Computed values

Q: What does PBEsol+DMFT give for V₂NiSi₂ (space group Immm, #71)?
A: The maximum PM-phase persistent d-shell moment is 0.200 Bohr magnetons, the largest instantaneous d-shell magnetic moment is 1.900 Bohr magnetons and the quasiparticle mass enhancement is 1.298.

Task: estimate the PBEsol+DMFT result for Fe₃Co₄Ge₂ (space group P-3m1, #164).
Answer: maximum PM-phase persistent d-shell moment 2.504 Bohr magnetons and largest instantaneous d-shell magnetic moment 2.710 Bohr magnetons